{"formula": "indium oxide In2O3", "sg": "Pnma, No. 62", "xc": "r2SCAN+D4", "remark": "doubtful: it includes the strain energy of another functional's geometry", "energy relative to the Ia-3 structure [meV/atom]": 215.5}